Calculated properties

[PBE] trigonal InGa3Al2N6 (space group #156), +2.4% (0001) biaxial strain, out-of-plane dimension fixed: mean NN distance = 1.976 Å, distance from nitrogen to the closest atom in its first coordination shell = 1.914 Å, longest N bond length in the first coordination shell = 2.230 Å
[PBE] rhombohedral Hf2ZrN2 (space group #166), +2.4% (10-10) biaxial strain, out-of-plane dimension fixed: mean NN distance = 2.272 Å, distance from zirconium to the closest atom in its first coordination shell = 2.325 Å, longest Zr bond length in the first coordination shell = 2.353 Å
[r2SCAN] orthorhombic ThGa (space group #63), at the lattice parameters of ThAl: mean NN distance = 2.921 Å, ⟨d⟩ from the Ga site to its 2 NNs = 2.674 Å
[LDA] SnBi2Te4, sheet: mean NN distance = 3.061 Å, height difference Δz between the highest and lowest atoms = 11.11 Å, lattice parameter along the a axis = 4.344 Å, ⟨d⟩ from the Bi site to its 6 NNs = 3.125 Å
[PBEsol] Co5AuSn2 (space group Amm2), on the lattice of Pd5AuSn2: mean NN distance = 2.500 Å, ⟨d⟩ from the Co site to its 12 NNs = 2.823 Å
[PBEsol] Ni2GeO4 (space group Fd-3m), +1.6% biaxial strain in the (001) plane, other dimensions held: mean NN distance = 1.880 Å, distance from germanium to the closest atom in its first coordination shell = 1.813 Å, longest Ge bond length in the first coordination shell = 1.813 Å
[PBEsol] GaSBr, sheet, +0.5% biaxial strain in its plane: mean NN distance = 2.445 Å, height difference Δz between the highest and lowest atoms = 5.531 Å, distance from gallium to the closest atom in its first coordination shell = 2.394 Å, longest Ga bond length in the first coordination shell = 2.547 Å
[PBE] orthorhombic Cr2PI (space group #31), +2% strain along [001], no Poisson relaxation: mean NN distance = 2.567 Å, distance from chromium to the closest atom in its first coordination shell = 2.401 Å, longest Cr bond length in the first coordination shell = 2.477 Å
[PBE] rhombohedral YAgF4 (space group #166), at the lattice parameters of ScAgF4: mean NN distance = 2.241 Å, ⟨d⟩ from the Y site to its 8 NNs = 2.230 Å
[PBEsol] hexagonal AgPt (space group #187), at the lattice parameters of AgAl: mean NN distance = 2.766 Å, ⟨d⟩ from the Pt site to its 12 NNs = 2.842 Å
[PBEsol] CuAu-ordered GaAlN2 (space group P-4m2), -3% uniaxial strain along [001], other dimensions held: mean NN distance = 1.890 Å, distance from nitrogen to the closest atom in its first coordination shell = 1.876 Å, longest N bond length in the first coordination shell = 1.929 Å
[r2SCAN] cubic titania (space group #225), at the lattice parameters of ZrO2: mean NN distance = 2.205 Å, ⟨d⟩ from the Ti site to its 8 NNs = 2.205 Å
[PBEsol] B31 nickel monosilicide, +1.5% (001) biaxial strain, out-of-plane dimension fixed: mean NN distance = 2.282 Å, distance from silicon to the closest atom in its first coordination shell = 2.282 Å, longest Si bond length in the first coordination shell = 2.709 Å
[r2SCAN] rhombohedral LiMoN2 (space group #166), at the lattice parameters of LiMoO2: mean NN distance = 2.063 Å, ⟨d⟩ from the N site to its 6 NNs = 2.088 Å
[PBEsol] orthorhombic CrWN2 (space group #25), +2% strain along [010], no Poisson relaxation: mean NN distance = 2.101 Å, distance from nitrogen to the closest atom in its first coordination shell = 2.096 Å, longest N bond length in the first coordination shell = 2.145 Å
[PBE+D3(BJ)] monoclinic CaCdBr4 (space group #10), +3% strain along [001], no Poisson relaxation: mean NN distance = 2.836 Å, distance from calcium to the closest atom in its first coordination shell = 2.886 Å, longest Ca bond length in the first coordination shell = 2.933 Å
[PBEsol] MoVS3Te, sheet, under an in-plane biaxial strain of -2.4%: mean NN distance = 2.386 Å, height difference Δz between the highest and lowest atoms = 3.485 Å, distance from tellurium to the closest atom in its first coordination shell = 2.648 Å, longest Te bond length in the first coordination shell = 2.700 Å
[PBEsol] VSnS4, sheet, on the lattice of NbSnS4: mean NN distance = 2.412 Å, height difference Δz between the highest and lowest atoms = 2.770 Å, ⟨d⟩ from the V site to its 6 NNs = 2.388 Å
[PBEsol] BiGaSe2Te, sheet, at the lattice parameters of BiSbSe2Te: mean NN distance = 2.713 Å, height difference Δz between the highest and lowest atoms = 6.714 Å, ⟨d⟩ from the Ga site to its 6 NNs = 2.816 Å
[PBE+D3(BJ)] magnesia (remark: doubtful): mean NN distance = 2.102 Å, ⟨d⟩ from the Mg site to its 3 NNs = 2.102 Å
[PBE] orthorhombic ordered Ba0.5Ca0.5TiO3 (space group #38), +2% (001) biaxial strain, out-of-plane dimension fixed: mean NN distance = 2.028 Å, distance from barium to the closest atom in its first coordination shell = 2.761 Å, longest Ba bond length in the first coordination shell = 2.995 Å
[PBEsol] orthorhombic hafnium dioxide (space group #29), +2% (001) biaxial strain, out-of-plane dimension fixed: mean NN distance = 2.070 Å, distance from hafnium to the closest atom in its first coordination shell = 2.046 Å, longest Hf bond length in the first coordination shell = 2.309 Å
[rev-vdW-DF2] rhombohedral SnZnS2 (space group #166), +3% strain along [0001], no Poisson relaxation: mean NN distance = 2.468 Å, distance from zinc to the closest atom in its first coordination shell = 2.300 Å, longest Zn bond length in the first coordination shell = 2.300 Å
[r2SCAN] beta′-AgZn, +2.25% shear, axes [001] and [110]: mean NN distance = 2.692 Å, distance from zinc to the closest atom in its first coordination shell = 2.692 Å, longest Zn bond length in the first coordination shell = 2.750 Å
[PBEsol] orthorhombic ordered In0.5Ga0.5P0.5Sb0.5 (space group #31), at the lattice parameters of InGaAsSb: mean NN distance = 2.532 Å, ⟨d⟩ from the P site to its 4 NNs = 2.513 Å
[PBEsol] Bi3SbTe6, sheet, under an in-plane biaxial strain of +1.2%: mean NN distance = 3.048 Å, height difference Δz between the highest and lowest atoms = 7.387 Å, distance from antimony to the closest atom in its first coordination shell = 2.950 Å, longest Sb bond length in the first coordination shell = 3.198 Å
[PBEsol] orthorhombic ordered Ti0.75Zr0.25Si (space group #47), +1.6% (010) biaxial strain, out-of-plane dimension fixed: mean NN distance = 2.674 Å, distance from silicon to the closest atom in its first coordination shell = 2.642 Å, longest Si bond length in the first coordination shell = 2.931 Å
[PBE] orthorhombic SnWO5 (space group #31), at the lattice parameters of TiWO5: mean NN distance = 1.873 Å, Sn-site bond distance averaged over the first neighbor shell = 1.948 Å
[PBE] monoclinic Zn3P2O8 (space group #15), +2.4% strain along [001], no Poisson relaxation: mean NN distance = 1.639 Å, distance from phosphorus to the closest atom in its first coordination shell = 1.526 Å, longest P bond length in the first coordination shell = 1.587 Å
[PBEsol] CrPSe4, sheet, under an in-plane biaxial strain of -1.2%: mean NN distance = 2.262 Å, height difference Δz between the highest and lowest atoms = 3.873 Å, distance from selenium to the closest atom in its first coordination shell = 2.192 Å, longest Se bond length in the first coordination shell = 2.516 Å
[PBE] orthorhombic Ni3Cu3Sn2 (space group #38), -4.5% (001) biaxial strain, out-of-plane dimension fixed: mean NN distance = 2.518 Å, distance from tin to the closest atom in its first coordination shell = 2.563 Å, longest Sn bond length in the first coordination shell = 2.710 Å
[PBEsol] monoclinic ordered AlAs0.75Sb0.25 (space group #8), +4.5% (010) biaxial strain, out-of-plane dimension fixed: mean NN distance = 2.554 Å, distance from arsenic to the closest atom in its first coordination shell = 2.524 Å, longest As bond length in the first coordination shell = 2.603 Å